First-principles data

r²SCAN gives a Si vacancy with added 4 H near the interface of SiO2 on the polar faces of 4H-SiC (0.7 Å into the 4H-SiC from interface 1, the Si face, (0001), of 4H-SiC against SiO2) (remark: one site in one model; this method missed its lab check) a C-H bond length (charge state 0) of 1.085 Å, a harmonic C-H stretch wavenumber (charge state 0) of 3157 cm-1, an anharmonic C-H stretch wavenumber (charge state 0) of 3041 cm-1, a harmonic C-D stretch wavenumber (charge state 0) of 2318 cm-1 and an anharmonic C-D stretch wavenumber (charge state 0) of 2255 cm-1.
r²SCAN gives an extra H atom at the dangling bond of a C atom bound to three Si atoms in the vicinity of the Al2O3/4H-SiC(0001) interface (4H-SiC(000-1) C-face/Al2O3, interface no. 2, 1.0 Å on the semiconductor side) (remark: one site in one model; this method missed its lab check) a C-H bond length (charge state 0) of 1.094 Å, a harmonic C-H stretch wavenumber (charge state 0) of 3050 cm-1, an anharmonic C-H stretch wavenumber (charge state 0) of 2930 cm-1, a harmonic C-D stretch wavenumber (charge state 0) of 2239 cm-1 and an anharmonic C-D stretch wavenumber (charge state 0) of 2174 cm-1.